First-principles data

InGa2AsBi2 (I-4m2) was studied in hybrid DFT (HSE06), where its computed band gap equals 0.00 eV.
Ca3Sn (Pm-3m) was studied in r²SCAN-L, where its computed band gap equals 0.00 eV.
Within PET-OMat-S (machine-learned potential), Mo2VRh (P4/mmm) is found to have an elastic constant C44 of 75.59 GPa, a Poisson's ratio (Hill average) of 0.385, a longitudinal speed of sound in a polycrystal of 5.660 km/s, a transverse speed of sound in a polycrystal of 2.451 km/s and an elastic Debye temperature of 336.1 K.
Within LDA (VWN), HfY2N3 (P-3m1) is found to have a computed band gap of 0.00 eV.